Relaxed structures from a DFT study of interstitial O at the Ga core of the 30° Shockley partial in GaSb (F-43m)

They can include metastable forms and reference structures, such as a clean host or a free molecule. Learned potentials proposed many of the starting structures, and made any amorphous part.

The defect in the dipole's cell (Ga288OSb288, charge +1), relaxed in r2SCAN:
577
Lattice="23.1983 -21.2788 1.0439 21.9976 21.2788 -0.9209 0 0 17.3492" pbc="T T T"
Sb 13.514 10.184 -0.386
Ga 31.074 11.065 -0.315
Sb 18.603 6.639 -0.197
Sb 26.128 6.625 -0.163
Ga 21.112 7.514 -0.163
Ga 28.623 7.505 -0.22
Sb 21.084 10.17 -0.179
Sb 28.59 10.157 -0.227
Ga 23.59 11.049 -0.173
Ga 16.041 11.051 -0.247
Sb 16.071 13.715 -0.217
Ga 26.091 14.591 -0.167
Sb 23.706 3.087 -0.075
Ga 18.669 3.986 -0.124
Ga 26.199 3.972 -0.101
Sb 23.592 13.706 -0.137
Ga 18.594 14.593 -0.144
Sb 26.12 17.247 -0.088
Sb 18.663 17.252 -0.054
Ga 21.185 18.154 -0.029
Ga 23.829 0.434 0.051
Ga 16.457 0.453 0.06
Sb 14.015 -0.479 0.152
Ga 14.034 -3.142 0.307
Ga 29.056 -3.1 0.274
Sb 31.689 -7.503 0.439
Ga 11.608 -6.826 0.502
Ga 34.209 -6.57 0.544
Sb 11.626 -4.212 0.51
Sb 34.227 -3.885 0.451
Sb 9.077 -7.581 0.639
Ga 6.608 -3.126 0.77
Ga 36.775 -3.037 0.928
Sb 6.653 -0.448 0.93
Ga 4.218 0.486 1.041
Sb 44.623 -0.46 1.189
Ga 42.155 0.45 1.266
Sb 4.568 3.126 1.304
Sb 36.938 -0.39 1.408
Ga 7.124 3.993 1.375
Sb 7.18 6.654 1.481
Ga 37.321 4.06 1.627
Sb 37.356 6.698 1.665
Ga 9.716 7.503 1.695
Sb 12.359 3.048 1.833
Sb 34.834 3.229 1.836
Ga 32.349 7.585 1.815
Sb 32.335 10.219 1.834
Ga 12.256 11.096 1.758
Sb 14.809 6.638 1.864
Sb 29.88 6.643 1.945
Sb 17.311 10.174 1.934
Ga 27.337 11.041 1.949
Sb 10.366 -0.671 2.005
Ga 14.865 3.978 1.951
Ga 29.939 3.988 2.016
Sb 22.37 6.629 2.015
Ga 17.328 7.515 1.958
Ga 24.871 7.508 2.005
Sb 24.839 10.162 1.993
Ga 19.826 11.051 1.989
Sb 19.843 13.71 2.027
Sb 27.329 13.693 1.983
Ga 22.352 14.595 2.044
Sb 19.938 3.095 2.069
Sb 27.455 3.092 2.075
Ga 22.439 3.975 2.08
Sb 22.407 17.253 2.133
Ga 24.913 18.153 2.11
Sb 25.106 -0.454 2.224
Sb 32.512 -0.436 2.151
Ga 20.09 0.446 2.241
Ga 27.588 0.438 2.192
Ga 22.773 -17.26 2.35
Sb 17.604 -0.447 2.289
Ga 12.733 0.441 2.265
Sb 20.273 -18.163 2.387
Sb 22.838 -14.605 2.434
Ga 25.348 -13.72 2.444
Ga 22.828 -6.64 2.445
Sb 22.764 -3.986 2.375
Ga 17.751 -3.1 2.398
Ga 25.266 -3.106 2.381
Ga 17.85 -13.704 2.499
Sb 17.853 -11.055 2.525
Sb 25.369 -11.063 2.477
Ga 20.351 -10.174 2.477
Ga 27.884 -10.184 2.524
Sb 20.326 -7.521 2.46
Sb 27.875 -7.525 2.498
Ga 15.312 -6.658 2.539
Sb 15.27 -4.004 2.485
Sb 30.347 -3.979 2.485
Ga 32.856 -3.054 2.541
Ga 30.391 -6.639 2.581
Ga 10.335 -3.26 2.616
Sb 32.941 -11.096 2.689
Ga 12.847 -10.215 2.666
Sb 12.833 -7.574 2.696
Sb 35.477 -7.504 2.746
Ga 34.806 0.713 2.664
Ga 7.823 -6.71 2.824
Sb 7.839 -4.067 2.885
Ga 38.01 -6.657 2.982
Ga 8.11 0.456 2.994
Sb 38.069 -3.994 3.068
Ga 40.616 -3.126 3.163
Sb 3.07 -0.458 3.218
Ga 0.606 0.46 3.286
Sb 40.894 -0.47 3.399
Ga 38.423 0.394 3.502
Sb 8.431 3.071 3.53
Sb 38.544 3.085 3.736
Ga 10.998 3.887 3.926
Sb 10.994 6.577 3.896
Ga 36.109 7.564 3.851
Ga 33.624 4.176 3.993
Sb 33.587 6.784 3.985
Ga 13.514 7.501 4.008
Sb 13.517 10.179 3.954
Ga 31.085 11.07 4.025
Sb 18.596 6.632 4.144
Ga 28.625 7.527 4.114
Sb 28.592 10.176 4.11
Ga 16.04 11.056 4.089
Sb 16.063 13.721 4.119
Sb 16.148 3.094 4.164
Sb 31.205 3.095 4.164
Ga 18.663 3.976 4.219
Ga 26.194 3.978 4.234
Sb 26.132 6.632 4.173
Ga 21.108 7.511 4.178
Sb 21.085 10.168 4.161
Ga 23.592 11.051 4.166
Sb 23.603 13.71 4.202
Ga 18.586 14.594 4.196
Ga 26.107 14.597 4.171
Sb 26.157 17.257 4.25
Ga 31.272 0.412 4.321
Sb 23.704 3.092 4.26
Sb 18.647 17.253 4.29
Ga 21.164 18.152 4.313
Sb 28.798 -0.452 4.399
Sb 21.372 -0.449 4.4
Ga 16.291 0.449 4.431
Ga 23.85 0.44 4.376
Sb 24.008 -18.156 4.511
Ga 26.527 -17.255 4.526
Ga 21.504 -3.101 4.533
Sb 13.79 -0.473 4.547
Ga 19.025 -17.267 4.57
Sb 19.086 -14.61 4.648
Sb 26.599 -14.599 4.617
Ga 21.586 -13.72 4.61
Sb 21.6 -11.063 4.643
Ga 24.106 -10.18 4.641
Sb 24.087 -7.524 4.623
Ga 19.074 -6.643 4.63
Sb 19.013 -3.99 4.565
Sb 26.538 -3.993 4.572
Ga 14.008 -3.122 4.648
Ga 29.044 -3.097 4.615
Ga 29.122 -13.72 4.683
Sb 29.157 -11.056 4.706
Ga 16.604 -10.178 4.704
Sb 16.58 -7.53 4.693
Ga 26.598 -6.648 4.651
Sb 14.118 -11.082 4.799
Ga 31.683 -10.176 4.83
Sb 31.697 -7.499 4.774
Ga 11.545 -6.646 4.85
Sb 34.247 -3.879 4.773
Ga 34.218 -6.565 4.873
Sb 11.521 -3.977 4.863
Sb 9.067 -7.564 4.979
Ga 6.669 -3.141 5.104
Ga 36.819 -3.083 5.239
Sb 6.92 -0.475 5.213
Ga 34.895 0.706 5.183
Ga 4.422 0.457 5.342
Sb 44.535 -0.458 5.543
Ga 42.066 0.453 5.616
Sb 4.597 3.115 5.634
Sb 37.186 -0.463 5.678
Ga 7.138 3.985 5.695
Sb 7.192 6.649 5.806
Ga 37.347 4.065 5.915
Sb 37.365 6.701 5.995
Ga 9.723 7.503 6.026
Sb 34.876 3.206 6.079
Ga 12.255 11.098 6.093
Sb 12.32 3.029 6.191
Sb 14.796 6.623 6.209
Ga 32.344 7.591 6.178
Sb 32.334 10.223 6.185
Ga 14.845 3.956 6.298
Ga 29.93 3.994 6.304
Sb 29.873 6.648 6.276
Ga 17.318 7.509 6.297
Ga 24.874 7.506 6.343
Sb 17.306 10.171 6.271
Sb 24.838 10.16 6.332
Ga 19.823 11.049 6.326
Ga 27.336 11.036 6.293
Sb 27.324 13.686 6.33
Sb 32.737 -0.376 6.417
Sb 19.944 3.095 6.407
Sb 27.447 3.094 6.407
Ga 22.443 3.975 6.42
Sb 22.373 6.629 6.354
Sb 19.842 13.709 6.362
Ga 22.353 14.597 6.378
Ga 24.917 18.161 6.435
Ga 20.116 0.445 6.547
Ga 27.536 0.439 6.537
Sb 22.41 17.256 6.462
Sb 17.638 -0.451 6.565
Sb 25.067 -0.457 6.574
Sb 20.258 -18.161 6.722
Ga 22.763 -17.259 6.689
Sb 22.76 -3.987 6.717
Ga 17.754 -3.104 6.723
Ga 25.261 -3.108 6.719
Sb 22.832 -14.603 6.772
Ga 17.857 -13.701 6.829
Ga 25.342 -13.712 6.783
Sb 25.371 -11.055 6.814
Ga 20.353 -10.173 6.817
Sb 20.324 -7.52 6.804
Sb 27.886 -7.513 6.834
Ga 22.825 -6.641 6.786
Sb 15.273 -4.008 6.805
Sb 30.374 -3.955 6.812
Ga 12.568 0.425 6.766
Sb 17.855 -11.052 6.865
Ga 27.888 -10.174 6.863
Ga 15.319 -6.662 6.864
Ga 30.406 -6.621 6.914
Ga 32.889 -3.013 6.855
Sb 32.943 -11.097 7.024
Ga 12.847 -10.219 6.965
Sb 12.836 -7.579 6.961
Sb 35.473 -7.502 7.083
Ga 10.306 -3.256 7.142
Ga 7.817 -6.721 7.176
Ga 38.006 -6.662 7.327
Sb 7.817 -4.082 7.263
Sb 38.058 -4.002 7.422
Ga 40.598 -3.121 7.51
Sb 3.105 -0.448 7.483
Ga 7.941 0.483 7.501
Ga 0.627 0.46 7.569
Sb 10.291 -0.664 7.755
Sb 40.824 -0.459 7.772
Ga 38.357 0.472 7.885
Sb 8.394 3.095 7.888
Sb 38.529 3.135 8.07
Sb 10.984 6.586 8.238
Ga 36.107 7.57 8.181
Ga 10.977 3.9 8.275
Ga 33.627 4.04 8.28
Sb 33.615 6.688 8.298
Ga 13.507 7.507 8.347
Sb 13.514 10.185 8.292
Ga 16.04 11.056 8.429
Ga 31.074 11.064 8.369
Ga 31.323 0.472 8.513
Sb 16.167 3.091 8.501
Sb 31.168 3.121 8.477
Sb 18.602 6.64 8.48
Sb 26.128 6.625 8.514
Ga 21.112 7.515 8.515
Ga 28.623 7.506 8.457
Sb 21.083 10.171 8.5
Sb 28.59 10.158 8.451
Ga 23.589 11.05 8.505
Sb 16.067 13.721 8.459
Sb 23.591 13.707 8.542
Ga 18.589 14.599 8.532
Ga 26.09 14.591 8.511
Sb 23.705 3.087 8.602
Ga 18.669 3.987 8.553
Ga 26.199 3.972 8.574
Sb 26.119 17.248 8.59
Sb 18.654 17.26 8.625
Ga 21.177 18.157 8.647
Sb 28.851 -0.45 8.672
Ga 23.827 0.434 8.736
Ga 16.457 0.453 8.739
Sb 24.01 -18.157 8.841
Sb 14.015 -0.479 8.829
Sb 21.336 -0.447 8.754
Ga 19.028 -17.261 8.91
Ga 26.531 -17.259 8.852
Sb 26.601 -14.603 8.945
Ga 21.585 -13.718 8.949
Sb 19 -3.985 8.905
Sb 26.548 -3.986 8.905
Ga 21.494 -3.1 8.873
Ga 29.058 -3.097 8.941
Sb 19.085 -14.605 8.986
Ga 29.127 -13.731 9.013
Sb 21.604 -11.061 8.98
Sb 29.158 -11.064 9.041
Ga 16.593 -10.181 9.042
Ga 24.11 -10.178 8.98
Sb 16.565 -7.529 9.034
Sb 24.094 -7.522 8.959
Ga 19.061 -6.64 8.97
Ga 26.605 -6.643 8.985
Ga 14.035 -3.142 8.983
Sb 14.095 -11.06 9.135
Sb 31.692 -7.501 9.112
Sb 34.232 -3.882 9.105
Ga 31.681 -10.179 9.165
Ga 11.608 -6.826 9.179
Ga 34.213 -6.567 9.212
Sb 11.626 -4.212 9.186
Sb 9.077 -7.582 9.319
Ga 6.607 -3.125 9.448
Ga 36.789 -3.068 9.579
Sb 6.651 -0.448 9.609
Ga 4.215 0.486 9.722
Sb 44.589 -0.454 9.864
Ga 42.109 0.449 9.936
Sb 37.04 -0.428 9.983
Sb 4.567 3.126 9.981
Ga 7.123 3.994 10.05
Sb 7.18 6.655 10.156
Ga 37.343 4.069 10.274
Sb 37.363 6.704 10.33
Ga 9.716 7.505 10.37
Ga 12.253 11.103 10.433
Sb 12.359 3.048 10.509
Sb 34.847 3.268 10.461
Sb 14.809 6.639 10.54
Ga 32.365 7.558 10.486
Sb 32.342 10.199 10.509
Ga 14.864 3.98 10.627
Sb 29.888 6.633 10.616
Ga 17.327 7.52 10.633
Sb 17.309 10.179 10.611
Ga 27.339 11.039 10.627
Sb 10.366 -0.672 10.682
Sb 32.452 -0.462 10.719
Sb 19.939 3.094 10.746
Sb 27.463 3.086 10.746
Ga 29.948 3.977 10.676
Sb 22.371 6.628 10.692
Ga 24.873 7.506 10.683
Sb 24.84 10.161 10.669
Ga 19.824 11.056 10.665
Sb 19.838 13.715 10.703
Sb 27.33 13.691 10.659
Ga 22.348 14.599 10.72
Ga 34.786 0.673 10.85
Ga 22.441 3.973 10.757
Sb 22.401 17.257 10.809
Ga 24.907 18.155 10.785
Sb 25.131 -0.452 10.897
Ga 12.733 0.441 10.941
Ga 20.092 0.445 10.922
Ga 27.627 0.433 10.861
Ga 22.764 -17.262 11.024
Sb 22.768 -3.983 11.049
Sb 17.605 -0.447 10.967
Sb 20.26 -18.163 11.059
Sb 22.833 -14.607 11.108
Ga 25.344 -13.722 11.118
Sb 20.329 -7.518 11.134
Ga 22.831 -6.638 11.119
Ga 17.752 -3.101 11.074
Ga 25.272 -3.104 11.054
Ga 17.856 -13.699 11.169
Sb 17.856 -11.051 11.198
Sb 25.368 -11.064 11.151
Ga 20.354 -10.171 11.151
Ga 27.883 -10.186 11.198
Sb 27.874 -7.527 11.171
Ga 15.313 -6.66 11.214
Sb 15.271 -4.006 11.16
Sb 30.348 -3.984 11.153
Ga 32.86 -3.055 11.193
Ga 12.849 -10.222 11.34
Ga 30.39 -6.642 11.254
Ga 10.336 -3.261 11.292
Sb 32.94 -11.094 11.364
Sb 12.834 -7.579 11.371
Sb 35.471 -7.494 11.424
Ga 7.824 -6.711 11.502
Sb 7.84 -4.068 11.562
Ga 38.004 -6.651 11.661
Ga 8.111 0.457 11.669
Sb 38.057 -3.988 11.751
Ga 40.601 -3.113 11.841
Sb 3.053 -0.456 11.894
Ga 0.582 0.46 11.96
Sb 40.831 -0.452 12.078
Ga 38.341 0.415 12.199
Sb 8.432 3.073 12.205
Sb 38.522 3.099 12.412
Ga 36.116 7.55 12.526
O 34.836 0.275 12.6
Ga 10.998 3.889 12.6
Sb 10.993 6.579 12.571
Sb 13.515 10.184 12.629
Ga 33.626 4.12 12.659
Sb 33.601 6.741 12.658
Ga 13.513 7.505 12.682
Ga 31.091 11.058 12.698
Sb 16.149 3.093 12.839
Sb 31.204 3.084 12.836
Sb 18.596 6.633 12.818
Sb 26.139 6.626 12.847
Ga 28.634 7.515 12.789
Sb 21.084 10.169 12.834
Sb 28.597 10.167 12.785
Ga 16.037 11.063 12.766
Ga 23.591 11.051 12.84
Sb 16.057 13.73 12.799
Ga 26.106 14.597 12.845
Sb 23.712 3.089 12.935
Ga 18.663 3.976 12.893
Ga 26.204 3.971 12.908
Ga 21.107 7.511 12.852
Sb 23.602 13.71 12.875
Ga 18.579 14.602 12.872
Sb 26.157 17.257 12.922
Ga 31.353 0.412 12.97
Sb 18.636 17.263 12.967
Ga 21.156 18.157 12.989
Sb 21.388 -0.449 13.075
Sb 28.855 -0.446 13.072
Ga 16.29 0.448 13.106
Ga 23.873 0.437 13.053
Sb 24 -18.156 13.186
Ga 19.014 -17.271 13.245
Ga 26.522 -17.255 13.2
Sb 19.015 -3.99 13.24
Sb 26.545 -3.99 13.245
Ga 21.507 -3.102 13.208
Sb 13.79 -0.474 13.221
Sb 19.081 -14.612 13.323
Sb 26.596 -14.6 13.291
Ga 21.582 -13.722 13.285
Sb 21.599 -11.063 13.317
Ga 24.106 -10.18 13.316
Sb 24.089 -7.523 13.297
Ga 19.074 -6.644 13.305
Ga 26.6 -6.647 13.325
Ga 14.008 -3.123 13.323
Ga 29.054 -3.096 13.286
Ga 29.121 -13.72 13.357
Sb 29.157 -11.056 13.381
Ga 16.604 -10.183 13.379
Sb 16.581 -7.533 13.368
Sb 31.696 -7.495 13.449
Sb 14.118 -11.093 13.474
Ga 31.683 -10.173 13.504
Ga 11.546 -6.65 13.524
Sb 11.522 -3.98 13.537
Sb 34.233 -3.851 13.451
Ga 34.214 -6.543 13.55
Sb 9.07 -7.573 13.653
Ga 6.668 -3.139 13.777
Ga 36.806 -3.075 13.929
Sb 6.917 -0.473 13.885
Ga 4.419 0.458 14.011
Sb 44.506 -0.453 14.22
Ga 42.025 0.452 14.3
Ga 34.904 0.672 14.348
Sb 4.596 3.115 14.306
Sb 37.24 -0.478 14.447
Ga 7.138 3.986 14.368
Sb 7.191 6.65 14.48
Ga 37.356 4.07 14.614
Sb 37.37 6.706 14.68
Ga 9.723 7.504 14.7
Sb 34.869 3.26 14.806
Ga 12.253 11.104 14.768
Sb 12.32 3.03 14.864
Sb 14.796 6.623 14.882
Ga 32.357 7.567 14.853
Sb 17.306 10.171 14.943
Sb 32.339 10.206 14.857
Ga 14.845 3.956 14.971
Ga 29.94 3.981 14.992
Sb 22.374 6.628 15.026
Sb 29.882 6.636 14.953
Ga 17.317 7.509 14.97
Ga 24.876 7.504 15.014
Sb 24.839 10.158 15.004
Ga 19.823 11.05 14.998
Ga 27.338 11.034 14.964
Sb 19.842 13.71 15.032
Sb 27.325 13.685 15.002
Ga 22.352 14.598 15.05
Sb 19.946 3.094 15.079
Sb 27.456 3.088 15.085
Ga 22.446 3.974 15.091
Sb 22.411 17.257 15.132
Ga 24.917 18.161 15.107
Sb 17.64 -0.452 15.237
Sb 32.64 -0.412 15.197
Ga 20.119 0.444 15.216
Ga 27.582 0.433 15.218
Sb 25.099 -0.455 15.25
Sb 20.245 -18.162 15.401
Ga 22.753 -17.261 15.364
Sb 22.827 -14.605 15.447
Sb 22.765 -3.986 15.391
Ga 17.754 -3.105 15.397
Ga 25.267 -3.107 15.393
Ga 12.567 0.425 15.44
Ga 17.861 -13.698 15.508
Ga 25.337 -13.715 15.458
Sb 25.367 -11.058 15.488
Sb 17.857 -11.05 15.541
Ga 20.354 -10.171 15.492
Ga 27.884 -10.18 15.538
Sb 20.326 -7.518 15.478
Sb 27.879 -7.52 15.509
Ga 15.319 -6.664 15.538
Ga 22.828 -6.64 15.46
Sb 15.274 -4.01 15.479
Sb 30.361 -3.971 15.492
Ga 12.849 -10.225 15.639
Sb 12.837 -7.584 15.635
Ga 30.397 -6.632 15.59
Ga 32.874 -3.042 15.559
Sb 32.942 -11.095 15.699
Sb 35.469 -7.494 15.758
Ga 7.818 -6.722 15.845
Ga 10.306 -3.256 15.815
Sb 7.816 -4.082 15.934
Ga 38.001 -6.654 16.013
Sb 38.046 -3.991 16.116
Ga 40.591 -3.118 16.194
Sb 3.106 -0.447 16.151
Ga 0.629 0.461 16.233
Ga 7.941 0.484 16.172
Sb 10.29 -0.664 16.427
Sb 40.823 -0.459 16.492
Sb 8.394 3.095 16.561
Ga 38.355 0.474 16.664
Sb 38.527 3.139 16.776
Ga 10.977 3.9 16.949
Sb 10.984 6.586 16.912
Ga 36.106 7.571 16.866
Ga 33.622 4.049 17.009
Sb 33.613 6.694 17
Ga 13.507 7.506 17.02
Sb 16.167 3.09 17.173
Sb 31.167 3.12 17.178
Ga 31.325 0.472 17.297
Sb 28.855 -0.451 17.393
Sb 21.338 -0.448 17.423
Sb 24.01 -18.157 17.512
Ga 26.531 -17.259 17.524
Ga 21.495 -3.1 17.546
Ga 19.027 -17.26 17.594
Sb 26.601 -14.603 17.618
Ga 21.585 -13.718 17.626
Sb 24.093 -7.522 17.635
Ga 19.061 -6.64 17.644
Sb 19.001 -3.985 17.579
Sb 26.546 -3.988 17.583
Sb 19.085 -14.604 17.666
Ga 29.127 -13.732 17.687
Sb 21.604 -11.062 17.656
Sb 29.157 -11.065 17.716
Ga 16.593 -10.181 17.718
Ga 24.109 -10.178 17.655
Sb 16.565 -7.529 17.709
Ga 26.603 -6.644 17.662
Sb 14.095 -11.06 17.813
Ga 31.68 -10.18 17.841
